[r²SCAN+rVV10 with HSE06 band edges] Pnma MgB4(101) on F-43m BP(110): ΔE_v (MgB4 relative to BP) = 1.08 eV, ΔE_c (MgB4 relative to BP) = -0.194 eV
[r²SCAN+rVV10 with HSE06 band edges] NaTlO2(10-14)/Na2HgO2(001) junction: ΔE_v (NaTlO2 relative to Na2HgO2) = -0.0588 eV, ΔE_c (NaTlO2 relative to Na2HgO2) = -1.02 eV
[r²SCAN+rVV10 with HSE06 band edges] InGaP2(100) [zincblende (110)]/Na2Se(111) junction, lattice match 2: ΔE_v (InGaP2 relative to Na2Se) = 0.865 eV, ΔE_c (InGaP2 relative to Na2Se) = -0.301 eV
[r²SCAN+rVV10 with HSE06 band edges] R-3m Tl2O(0001) on C2/c Li3TaO4(001): ΔE_v (Tl2O relative to Li3TaO4) = 2.33 eV, ΔE_c (Tl2O relative to Li3TaO4) = -2.87 eV
[r²SCAN+rVV10 with HSE06 band edges] Ba3V2O8(01-12)/GaAs(110) junction: ΔE_v (Ba3V2O8 relative to GaAs) = -3.70 eV, ΔE_c (Ba3V2O8 relative to GaAs) = 0.341 eV
[r²SCAN+rVV10 with HSE06 band edges] SiO2(100) [P41212]/RbLuO2(10-14) junction: ΔE_v (SiO2 relative to RbLuO2) = -3.43 eV, ΔE_c (SiO2 relative to RbLuO2) = -1.04 eV
[r²SCAN+rVV10 with HSE06 band edges] NiFe2O4(011) [spinel (111)]/WSe2(0001) junction: ΔE_v (NiFe2O4 relative to WSe2) = -1.64 eV, ΔE_c (NiFe2O4 relative to WSe2) = -0.539 eV
[r²SCAN+rVV10 with HSE06 band edges] F-43m InAs(111)A on P6322 BaAl2O4(0001): ΔE_v (InAs relative to BaAl2O4) = 3.68 eV, ΔE_c (InAs relative to BaAl2O4) = -1.66 eV
[r²SCAN+rVV10 with HSE06 band edges] GaSb(100)/Cu2CdSiTe4(001) junction: ΔE_v (GaSb relative to Cu2CdSiTe4) = 1.14 eV, ΔE_c (GaSb relative to Cu2CdSiTe4) = 0.618 eV
[r²SCAN+rVV10 with HSE06 band edges] F-43m CdS(110) on F-43m InP(110): ΔE_v (CdS relative to InP) = -0.870 eV, ΔE_c (CdS relative to InP) = -0.142 eV; vs experimental value: the interface of CdS with InP: conduction band offset = 0.56 eV (InP's edge is the higher); the interface of InP with CdS: valence band offset = 0.77 eV (InP's edge is the higher, (110) face, crystalline CdS on InP(110), photoemission)
[r²SCAN+rVV10 with HSE06 band edges] Sr3GaN3(0001)/ThO2(111) junction: ΔE_v (Sr3GaN3 relative to ThO2) = 2.01 eV, ΔE_c (Sr3GaN3 relative to ThO2) = -2.60 eV
[r²SCAN+rVV10 with HSE06 band edges] NaN3(01-12)/hexagonal BN(0001) junction: ΔE_v (NaN3 relative to BN) = 0.932 eV, ΔE_c (NaN3 relative to BN) = 0.651 eV
[r²SCAN+rVV10 with HSE06 band edges] CaI2(0001)/BaAgP(0001) junction: ΔE_v (CaI2 relative to BaAgP) = -4.03 eV, ΔE_c (CaI2 relative to BaAgP) = -0.489 eV
[r²SCAN+rVV10 with HSE06 band edges] Zn2PN3(100)/MgNb2O6(100) junction: ΔE_v (Zn2PN3 relative to MgNb2O6) = 2.31 eV, ΔE_c (Zn2PN3 relative to MgNb2O6) = 1.34 eV
[r²SCAN+rVV10 with HSE06 band edges] ZnPdF6(0001)/IrF3(0001) junction, lattice match 2: ΔE_v (ZnPdF6 relative to IrF3) = -2.26 eV, ΔE_c (ZnPdF6 relative to IrF3) = -1.59 eV
[r²SCAN+rVV10 with HSE06 band edges] SrSi6N8(100)/SnSe(010) [Cmcm] junction, lattice match 2: ΔE_v (SrSi6N8 relative to SnSe) = -2.87 eV, ΔE_c (SrSi6N8 relative to SnSe) = 1.08 eV
[r²SCAN+rVV10 with HSE06 band edges] La2Zr2O7(110)/HgCdTe2(112) [zincblende (110)] junction: ΔE_v (La2Zr2O7 relative to HgCdTe2) = -1.89 eV, ΔE_c (La2Zr2O7 relative to HgCdTe2) = 3.22 eV
[r²SCAN+rVV10 with HSE06 band edges] I4/mmm Na2HgO2(001) on P42/mnm SnO2(100): ΔE_v (Na2HgO2 relative to SnO2) = 2.49 eV, ΔE_c (Na2HgO2 relative to SnO2) = 2.43 eV
[r²SCAN+rVV10 with HSE06 band edges] LaOS(111)/HfS2(0001) junction: ΔE_v (LaOS relative to HfS2) = 1.34 eV, ΔE_c (LaOS relative to HfS2) = 2.00 eV
[r²SCAN+rVV10 with HSE06 band edges] InNbO4(010)/BaWO4(101) junction: ΔE_v (InNbO4 relative to BaWO4) = 0.147 eV, ΔE_c (InNbO4 relative to BaWO4) = -1.20 eV
[r²SCAN+rVV10 with HSE06 band edges] Pnma Ca2SiO4(110) on P63/mmc BaAgSb(10-12): ΔE_v (Ca2SiO4 relative to BaAgSb) = -3.19 eV, ΔE_c (Ca2SiO4 relative to BaAgSb) = 2.39 eV
[r²SCAN+rVV10 with HSE06 band edges] BaCu2S2(100)/tetragonal PbTiO3(100) junction: ΔE_v (BaCu2S2 relative to PbTiO3) = 2.25 eV, ΔE_c (BaCu2S2 relative to PbTiO3) = 1.42 eV
[r²SCAN+rVV10 with HSE06 band edges] PbBi2S4(001)/InP(110) junction: ΔE_v (PbBi2S4 relative to InP) = -0.271 eV, ΔE_c (PbBi2S4 relative to InP) = -0.371 eV
[r²SCAN+rVV10 with HSE06 band edges] Ba2ZrS4(001)/AlAs(100) junction: ΔE_v (Ba2ZrS4 relative to AlAs) = -1.67 eV, ΔE_c (Ba2ZrS4 relative to AlAs) = -2.29 eV
[r²SCAN+rVV10 with HSE06 band edges] CaNb2O4(100)/BaZrO3(100) junction: ΔE_v (CaNb2O4 relative to BaZrO3) = 3.48 eV, ΔE_c (CaNb2O4 relative to BaZrO3) = 0.890 eV
[r²SCAN+rVV10 with HSE06 band edges] Ge(110)/CuInS2(110) junction: ΔE_v (Ge relative to CuInS2) = 1.15 eV, ΔE_c (Ge relative to CuInS2) = 0.635 eV
[r²SCAN+rVV10 with HSE06 band edges] Pm-3m BaZrO3(100) on F-43m InP(100), fit 2: ΔE_v (BaZrO3 relative to InP) = -1.82 eV, ΔE_c (BaZrO3 relative to InP) = 1.48 eV
[r²SCAN+rVV10 with HSE06 band edges] Fm-3m CaTe(100) on F-43m BAs(110): ΔE_v (CaTe relative to BAs) = 0.0432 eV, ΔE_c (CaTe relative to BAs) = 0.313 eV
[r²SCAN+rVV10 with HSE06 band edges] SiC2N4(100)/InGaSb2(100) [zincblende (110)] junction: ΔE_v (SiC2N4 relative to InGaSb2) = -2.34 eV, ΔE_c (SiC2N4 relative to InGaSb2) = 3.11 eV
[r²SCAN+rVV10 with HSE06 band edges] Bi2Te2S(0001)/GeS(100) junction: ΔE_v (Bi2Te2S relative to GeS) = -0.223 eV, ΔE_c (Bi2Te2S relative to GeS) = -1.68 eV
[r²SCAN+rVV10 with HSE06 band edges] I41/a CaMoO4(001) on Fm-3m BaTe(100): ΔE_v (CaMoO4 relative to BaTe) = -3.80 eV, ΔE_c (CaMoO4 relative to BaTe) = -1.02 eV
[r²SCAN+rVV10 with HSE06 band edges] Fm-3m MgS(100) on Pna21 MgSiN2(010): ΔE_v (MgS relative to MgSiN2) = 0.167 eV, ΔE_c (MgS relative to MgSiN2) = -1.59 eV